{"compound": "pristine amorphous HfO₂ surface", "system": "reaction Hf* + 4 HCOOH(g) → Hf vacancy holding 4 H + Hf(HCOO)4(g) at a top Hf atom (originally bonded to 5 O), 1.19 nm² cell", "method": "RPBE//r²SCAN+rVV10", "remark": "r2SCAN+rVV10 missed its lab check on which materials etch; one patch of a glass that a learned potential made", "ΔE_rxn per atom removed (overall reaction) [eV]": -2.12}
{"compound": "an isolated pair of neutral Fe atoms", "system": "lowest electronic state found, classical scattering by the repulsive part of the potential, Fe striking Fe at rest, by laboratory energy", "method": "scalar-relativistic r²SCAN", "remark": "not checked against measurements", "elastic stopping cross section at 200 eV [eV Å²]": 289, "elastic stopping cross section at 600 eV [eV Å²]": 552, "elastic stopping cross section at 2000 eV [eV Å²]": 1020, "elastic stopping cross section at 6000 eV [eV Å²]": 1620}
{"compound": "Ti(NH₂)Cl₃* dissociation to Ti(NH)Cl₃* + H* on the TiN(100) surface exposing both N and Ti", "method": "optB88-vdW//rev-vdW-DF2", "remark": "the same calculation in rev-vdW-DF2 missed its lab check", "activation energy from the adsorbed reactant [eV]": 1.44}
{"compound": "unimolecular gas-phase decomposition of GeCl₂(NH₂) to GeCl₂ + NH₂", "method": "r²SCAN-D4//ωB97X-D3(BJ)", "remark": "not checked against measurements", "bond dissociation energy (BDE) at 0 K [eV]": 1.67}
{"compound": "amorphous SiO₂ with a surface Si-CH₃ density of 4.1 nm⁻²", "system": "reacted AlMe3 (split into C2H6Al (on O) and CH3 (on Si)), coverage 0.69 per nm²", "method": "r²SCAN on r²SCAN+rVV10 geometries", "remark": "one small patch, and a learned potential made the glass; other products may be lower", "adsorbate-induced vacuum level shift relative to the adsorbate-free surface [eV]": -0.09}
{"compound": "Si2ON2", "space_group": "Cmc21", "system": "Mo on Si's site, in the growth that favours it most, with chemical potentials relative to the elements of 0 eV for Mo and -1.53 eV for Si", "method": "r²SCAN with HSE06 band edges", "remark": "an unsure finite-size correction; not checked against measurements", "formation energy (charge -3, Fermi level at VBM) [eV]": 19.25, "formation energy (charge -4, Fermi level at VBM) [eV]": 26.37}
{"compound": "B-substituted anatase TiO₂ with 2 B on the Ti sublattice and 1 vacancy on the O sublattice per 16 f.u.", "system": "lowest arrangement found, stress-free, space group P-1, the ideal anatase cell's axes a ≤ b", "method": "DFT-LDA", "remark": "the same calculation in PBEsol on the r2SCAN+rVV10 structure missed its lab check", "a-axis high-frequency permittivity ε_∞": 6.04, "ε_∞ along b": 5.73, "optical dielectric constant along the c axis": 5.57}
{"compound": "Ru", "space_group": "P63/mmc", "system": "Ca on Ru's site at the coherent twin boundary on (10-12)", "method": "r2SCAN meta-GGA", "remark": "not checked against measurements; the reference site may not be converged", "E_seg at the tighter in-plane site of the fault, negative for binding [eV]": 0.277, "segregation energy at the lowest-energy site near the fault (negative = bound) [eV]": -1.350}
{"compound": "an antiparallel bilayer of SnSe2 in AbC AcB stacking", "system": "at -2% biaxial strain, sites lettered from the bottom, anions in capitals", "method": "DFT-LDA", "remark": "not checked against measurements", "computed band gap [eV]": 0.38}
{"compound": "hydroxylated α-Al₂O₃(0001) surface (15.3 bridging OH nm⁻²)", "system": "reaction O-H* + SiHCl3 → O-SiHCl2* + HCl (first ligand exchange), 1.37 nm² cell", "method": "r²SCAN+rVV10", "ΔZPE‡ (transition state minus adsorbed state) [eV]": -0.01, "zero-point correction to E_TS, with the separated reactants as the zero of energy [eV]": 0.00, "zero-point energy correction to the adsorption energy before reaction [eV]": 0.01, "ZPE correction to the reaction energy, separated reactants → separated products [eV]": -0.12}
{"compound": "InGaZnO₄ with an amorphous structure", "system": "O atom (bonded to 2 In, 1 Ga and 1 Zn; 3.80 Å from the defect) at an O vacancy holding one H (charge -1; as H on metal; the missing O was bonded to 1 In and 3 Zn; nearest metals In at 1.4 Å, Zn at 2.2 Å, Zn at 2.4 Å, Zn at 3.0 Å and In at 3.2 Å)", "method": "LAK on r²SCAN geometries", "remark": "such values missed their lab check; a learned potential made the glass; metals trap two of the electrons, and in HSE06 such forms are almost never as stable as charge +1; includes a lasting rearrangement of the glass", "nuclear quadrupole coupling constant C_Q of ¹⁷O [MHz]": 2.22}
{"compound": "4H-SiC (P63mc) at a substitutional N doping level of 3.8×10²⁰/cm³ (0.781% of C lattice sites)", "system": "periodic array of neutral dopants, site beside 4 Si (hexagonal), at the undoped r2SCAN lattice, site symmetry 3m, no spin-orbit coupling", "method": "LAK on r²SCAN geometries", "remark": "not checked against measurements; another form is close in energy, and other methods may prefer it", "Fermi energy referenced to the CBM (RBA, dopant-free host, same electron density) [eV]": 0.207, "density of states at the Fermi energy for a rigid-band model of the pristine host with equal electron density [per eV per cm³]": 4e+21}
{"compound": "Zn/Ti co-doped rocksalt AlN with 12.5% Zn and 12.5% Ti on the cation sites", "system": "stress-free, one quasi-random Al36Zn6Ti6N48 cell", "method": "HSE06 on r²SCAN+rVV10 geometries", "remark": "this method missed its lab check", "computed band gap (counting any defect levels) [eV]": 2.00}
{"compound": "tetragonal rutile SnO₂", "system": "interstitial Au (Auᵢ)", "method": "G0W0 from r²SCAN + r²SCAN relaxation energies", "remark": "a lower state may be missing; spin-orbit coupling matters here, and is left out; less sure for a partly filled d or f shell; the host's gap may be too narrow; not converged with the cell's size; not checked against measurements", "E(+/2+) - E_VBM [eV]": 1.62}
{"compound": "*HCOOH → *COOH + *H on Rh(111) predosed with chlorine to 6.0 atoms nm⁻²", "system": "1.01 nm² cell", "method": "optB88-vdW//rev-vdW-DF2", "remark": "the same calculation in rev-vdW-DF2 missed its lab check on clean surfaces' barriers; any barrier to entering the layer is left out", "E_a,app (from the gas-phase reactant) [eV]": -0.18}
{"compound": "NH₂/NH-terminated β-Si₃N₄(0001) (6.0 and 6.0 nm⁻², respectively)", "system": "etch step (*N)2(*NH)Si(NH2) + HF(g) → (*N)2(*NH)SiF + NH3(g) (HF replacing NH2), 1.50 nm² cell", "method": "ωB97M-V//r²SCAN+rVV10 with a CCSD(T) cluster correction", "remark": "r2SCAN+rVV10 missed its lab check on barriers", "intrinsic activation energy (relative to the adsorbed reactant) [eV]": 0.95, "E_TS relative to the separated reactants [eV]": 0.32, "backward barrier from the adsorbed product state [eV]": 1.60}